HfNb2Sb (Cmcm) by r2SCAN => average interband dielectric loss factor ε″ over the 800–2500 nm band 40
sodium americium niobium phosphide Na5AmNbP4 (Cc) by r2SCAN => average Bader volume of Na 10.6 Å³, average Bader volume of Am 24.6 Å³, average Bader volume of Nb 15.8 Å³, average Bader volume of P 43.0 Å³
intermetallic Ta2NbZn (P4/mmm) by r2SCAN => DOS at E_F with SOC 0.80 per eV per atom, cohesive energy with SOC 5.72 eV/atom
CeGdO2Te (I4mm) by r2SCAN => magnetic moment per atom 0.00 μ_B/atom
intermetallic CaRhPdSn2 (P4/nmm) by r2SCAN => worst-axis resistivity scaling figure of merit ρ_0 × λ 34.3 ×10⁻¹⁶ Ω m²
intermetallic MgIrPdAl (F-43m) by r2SCAN => average Mg Bader charge 1.62 e, average Ir Bader charge -2.38 e, average Pd Bader charge -1.23 e, average Al Bader charge 1.99 e
Ba2GaS5Te (Cmc2_1) by r2SCAN+rVV10 => average Bader volume of Ba 26.0 Å³, average Bader volume of Ga 13.3 Å³, average Bader volume of Te 24.1 Å³, average Bader volume of S 29.6 Å³
Ba(OH)I·4H2O (P-1) by r2SCAN+rVV10 => effective electron mass at 18° to the a direction 0.38 m0, electron effective mass in a direction tilted 17 degrees from the perpendicular to the ab plane 0.41 m0, m_e* at 3° from the (010) plane normal 0.59 m0